DFT results

Compound; System; Theory; Remark; Result
oxygen vacancy in amorphous mixed In–Ga oxide, metal ratio In:Ga = 2:1; site mean; HSE06 (relaxed in HSE06) + transition-state theory with r2SCAN prefactors; "a learned potential made the glass; not checked against measurements; leaves out hops that are too fast for the theory, which lowers the mean"; log₁₀ Γv (Γv in s⁻¹), minimum-barrier vacancy hop, charge +2, T = 100 °C 5.1
substitutional F on the O site in amorphous In-Zn-O (In:Zn = 1:5); site mean; HSE06 + transition-state theory with r2SCAN prefactors; "a learned potential made the glass; not checked against measurements; a lower hop is often missed; one hop doesn't show how mobile it is"; "log10 Γ for the lowest-barrier hop of F to another site, Γ in s⁻¹, q = +1, 100 °C -9.1; log10 Γ for the lowest-barrier hop of F to another site, Γ in s⁻¹, q = +1, 250 °C -2.8; log10 Γ for the lowest-barrier hop of F to another site, Γ in s⁻¹, q = +1, 400 °C 0.7"
H_O (one H on an O site) in amorphous Al-Sn-Zn oxide with Al:Sn:Zn = 1:2:4; site mean; HSE06 + transition-state theory with r2SCAN prefactors; "a learned potential made the glass; not checked against measurements"; "log10 rate constant (s⁻¹) at 100 °C for transfer of H from metal to oxygen forming OH, lowest-barrier path, charge state +1 -2.1; log10 rate constant (s⁻¹) at 250 °C for transfer of H from metal to oxygen forming OH, lowest-barrier path, charge state +1 2.4; log10 rate constant (s⁻¹) at 400 °C for transfer of H from metal to oxygen forming OH, lowest-barrier path, charge state +1 4.9"
molecule of N2 occupying an interstice in an amorphous oxide of Ga and Zn in the atomic ratio 1:1; mean over sites beside voids; HSE06 + transition-state theory with r2SCAN prefactors; "a learned potential made the glass; not checked against measurements; a lower hop is often missed; one hop doesn't show how mobile it is"; "log10 rate of the lowest-barrier N2 diffusion hop, in s⁻¹, charge state 0, T = 100 °C -8.6; log10 rate of the lowest-barrier N2 diffusion hop, in s⁻¹, charge state 0, T = 250 °C -2.6; log10 rate of the lowest-barrier N2 diffusion hop, in s⁻¹, charge state 0, T = 400 °C 0.7"